Crystal	Space group	Functional	Electron polaron mass [m_e]
AsS2	C2	r2SCAN+rVV10 and r2SCAN	1.3
Y2SiO4Se	Pbcm	r2SCAN meta-GGA	5.4
orpiment (arsenic(III) sulfide)	-	r2SCAN+rVV10 and r2SCAN	1.5
CuTaS3	Pnma	r2SCAN meta-GGA	1.7
BaAsSe3	P21/c	r2SCAN+rVV10 and r2SCAN	4.2